* monoclinic Al1 Sc1 Zn11 (space group C2/m, monoclinic): DFT-r2SCAN energy width ΔE of the hyperbolic window 0.00 eV, interband ε$_2$ averaged over 800–2500 nm 41
* Sc5IrCu4 (space group P4/mmm): DFT-r2SCAN energy width ΔE of the hyperbolic window 0.00 eV, interband ε$_2$ averaged over 800–2500 nm 23
* Hf2BCl2 (space group R-3m): r2SCAN+rVV10 energy width ΔE of the hyperbolic window 1.00 eV, interband ε$_2$ averaged over 800–2500 nm 0.66
* tetragonal Ga2 Pd2 Sr1 (space group P4/nmm, tetragonal): DFT-r2SCAN energy width ΔE of the hyperbolic window 0.00 eV, interband ε$_2$ averaged over 800–2500 nm 44
* rhombohedral Co2 Cu1 Sc4 Zn1 (space group R$\bar{3}$m, rhombohedral): DFT-r2SCAN energy width ΔE of the hyperbolic window 0.00 eV, interband ε$_2$ averaged over 800–2500 nm 18
* MgAg3Zn3 (space group P63/m): DFT-r2SCAN energy width ΔE of the hyperbolic window 0.00 eV, interband ε$_2$ averaged over 800–2500 nm 45
* tetragonal B2 Mn3 (space group P4/mbm, tetragonal): DFT-r2SCAN energy width ΔE of the hyperbolic window 0.00 eV, interband ε$_2$ averaged over 800–2500 nm 51
* tetragonal Ag1 Ca1 Zn3 (space group I4mm, tetragonal): DFT-r2SCAN energy width ΔE of the hyperbolic window 0.00 eV, interband ε$_2$ averaged over 800–2500 nm 37
* orthorhombic Ni2 Zr3 (space group Immm, orthorhombic): DFT-r2SCAN energy width ΔE of the hyperbolic window 0.00 eV, interband ε$_2$ averaged over 800–2500 nm 44
* monoclinic Pd2 Sn3 Sr2 (space group C2/m, monoclinic): DFT-r2SCAN energy width ΔE of the hyperbolic window 0.00 eV, interband ε$_2$ averaged over 800–2500 nm 31
* tetragonal Ni3 Ru1 Y4 (space group P4/mmm, tetragonal): DFT-r2SCAN energy width ΔE of the hyperbolic window 0.00 eV, interband ε$_2$ averaged over 800–2500 nm 33
* monoclinic Ca2 In1 Mg3 Pt2 (space group Cm, monoclinic): DFT-r2SCAN energy width ΔE of the hyperbolic window 0.00 eV, interband ε$_2$ averaged over 800–2500 nm 36